Simulation summary

We ran HSE06 on interstitial H near the interface of monoclinic HfO2(001) on amorphous SiO2 (1.5 Å into the amorphous SiO2 from interface 1, bonded to 1 O at charge +1, bonded to 1 Si at charge -1) (remark: one site in one model; a metastable level; the H stays a proton, with its electrons on the stack's own atoms; this method missed its lab check) and found that its (+1/0) charge transition level above the VBM of monoclinic HfO2 is 5.27 eV, its (+1/0) charge-state transition energy measured downward from the bottom of the monoclinic HfO2 conduction band is 0.41 eV, its (+1/0) charge transition level above the VBM of amorphous SiO2 is 5.81 eV, its EC − Et (+1/0, a-SiO2) is 1.66 eV, its (0/-1) charge transition level above the VBM of monoclinic HfO2 is 2.93 eV and its (0/-1) charge-state transition energy measured downward from the bottom of the monoclinic HfO2 conduction band is 2.75 eV.